According to rev-vdW-DF2, Mo(110) slab with a SiF adsorbate layer (supercell area of 1.12 nm²) (remark: lies above a mixture of thinner and denser layers in rev-vdW-DF2) has a work function Φ at 5.3 nm⁻² of 6.13 eV and a mean Bader charge per adsorbate at 5.3 per nm² of -0.22 e.

At the rev-vdW-DF2 level, an adlayer of NH on Si-terminated PtSi(011) (axes b < a < c) (1.58 nm² cell) (remark: the surface itself rearranges; at best metastable in rev-vdW-DF2; lies above a mixture of thinner and denser layers in rev-vdW-DF2) shows a work function Φ at 11.4 nm⁻² of 4.46 eV, a mean Bader charge per adsorbate at 11.4 per nm² of -1.21 e, a work function Φ at 12.0 nm⁻² of 4.52 eV and a mean Bader charge per adsorbate at 12.0 per nm² of -1.19 e.

At the r²SCAN level, a free-standing (111) nanofilm (thickness 0.69 nm) of cubic aluminum (Al) (space group Fm3̄m) (3 layers of atoms, upper face decorated with ordered nitrogen adatoms at an areal density of 7.3 nm⁻²) (remark: this method missed its lab check on elements' work functions) shows a (Φ_top + Φ_bottom)/2 of 4.37 eV.

At the PBEsol on rescaled r²SCAN geometries level, a freestanding [100]-oriented nanowire, 1.73 nm in diameter, of cubic scandium trialuminide (Al₃Sc) (space group Pm3̄m) (56 atoms/cell, cell formula Al₄₂Sc₁₄) (remark: this method missed its lab check on elements' work functions) shows a workfunction ϕ of 3.79 eV.

According to rev-vdW-DF2, an adlayer of dmap on Ni-terminated δ-Ni2Si(100) (axes b < a < c) (1.57 nm² cell, dmap: 1-dimethylamino-2-propoxide) (remark: a forced packing, past saturation) has a work function Φ at 3.8 nm⁻² of 3.25 eV and a mean Bader charge per adsorbate at 3.8 per nm² of -0.69 e.

At the PBEsol on rescaled r²SCAN geometries level, a free-standing 0.47 nm thick (110) film of Nb (space group Im-3m) (2 atomic layers) (remark: this method missed its lab check on elements' work functions) shows a workfunction ϕ of 4.53 eV.

According to rev-vdW-DF2, an adlayer of NbCp on Si-terminated NbSi2(10-12) (supercell area of 2.05 nm²) has a work function Φ at 3.9 nm⁻² of 3.65 eV and a mean Bader charge per adsorbate at 3.9 per nm² of 0.45 e.

At the r²SCAN+rVV10 level, pseudomorphic V on Ta(100) (3 monolayers) shows an electronic work function (EWF) of 3.73 eV, a minimum interatomic distance between the first monolayer and substrate Ta of 2.76 Å, an atoms-in-molecules (AIM) charge per atom of the first layer of 0.29 e, a surface-layer spin moment per atom, magnitude, from Hirshfeld analysis of 2.21 μ_B and an Ed − EF of the surface layer of 0.97 eV.

According to r²SCAN+rVV10, V grown pseudomorphically on the clean (100) surface of cubic TaN (1 monolayer) (remark: depends on the slab's thickness, as the crystal is unstable; includes a change of the substrate itself; a soft, vacancy-free slab, unlike the real crystal; the slab's layers can slide, which moves energies by 0.2 eV) has an electronic work function (EWF) of 3.55 eV, a minimum interatomic distance between the first monolayer and substrate N of 2.08 Å, an atoms-in-molecules (AIM) charge per atom of the first layer of 0.52 e, a surface-layer spin moment per atom, magnitude, from Hirshfeld analysis of 2.38 μ_B and an Ed − EF of the surface layer of 0.95 eV.

At the PBEsol on rescaled r²SCAN geometries level, a freestanding [100]-oriented nanowire, 0.84 nm in diameter, of cubic iridium (Ir) (space group Fm3̄m) (15-atom repeat unit) (remark: this method missed its lab check on elements' work functions; the relaxation wasn't fully converged) shows a workfunction ϕ of 5.08 eV.

At the rev-vdW-DF2//r²SCAN+rVV10 level, initially bare Ru(0001), after adsorbing 1.3 Cl per nm² (0.76 nm² cell) (remark: r2SCAN+rVV10 missed its lab check on level shifts) shows an electronic work function of 5.16 eV and a work function change upon surface modification of -0.07 eV.

At the r²SCAN+rVV10 level, an Au(100) substrate with a pseudomorphic Ru coating (3 ML coverage) shows an electronic work function (EWF) of 4.62 eV, a minimum interatomic distance between the first monolayer and substrate Au of 2.83 Å, an atoms-in-molecules (AIM) charge per atom of the first layer of 0.16 e, a surface-layer spin moment per atom, magnitude, from Hirshfeld analysis of 1.50 μ_B and an Ed − EF of the surface layer of -1.25 eV.

At the RPBE on rescaled r²SCAN geometries level, a free-standing (111) nanofilm (thickness 0.41 nm) of cubic nickel monoaluminide (NiAl) (space group Pm3̄m) (5-layer slab, Al-terminated on both sides) (remark: this method missed its lab check on elements' work functions) shows a workfunction ϕ of 4.35 eV.

According to PBEsol on rescaled r²SCAN geometries, a free-standing (111) nanofilm (thickness 3.11 nm) of cubic nickel disilicide (NiSi₂) (space group Fm3̄m) (slab of 30 atomic layers cleaved to leave Si 0.78 Å above the underlying Ni plane on each face) (remark: this method missed its lab check on elements' work functions) has a workfunction ϕ of 4.59 eV.

According to rev-vdW-DF2, an adlayer of dmbd on Al-terminated RuAl(100) (1.61 nm² cell, dmbd: 2,3-dimethylbutadiene) (remark: at best metastable in rev-vdW-DF2; a forced packing, past saturation) has a work function Φ at 5.0 nm⁻² of 4.18 eV and a mean Bader charge per adsorbate at 5.0 per nm² of -1.41 e.

According to r²SCAN+rVV10, pseudomorphic Pt on bare MgO(100) (3 monolayers) has an electronic work function (EWF) of 5.71 eV, a minimum interatomic distance between the first monolayer and substrate O of 2.34 Å, an atoms-in-molecules (AIM) charge per atom of the first layer of -0.21 e, a surface-layer spin moment per atom, magnitude, from Hirshfeld analysis of 0.55 μ_B and an Ed − EF of the surface layer of -2.14 eV.